Simulation summary

According to ωB97X-D3(BJ), the gas-phase proton-transfer reaction W(NH2)Cl5 + NH3 → W(NH2)2Cl4 + HCl has a r(W–N) for the bond formed in the first product of 1.95 Å, a Mayer's bond order for the new tungsten-nitrogen bond in the first-listed product of 1.36, a Hirshfeld partial charge on the W atom of the first product of 0.60 e, a new H–Cl bond length in the second product of 1.28 Å and a H–Cl Mayer bond order in the second product (new bond) of 0.99.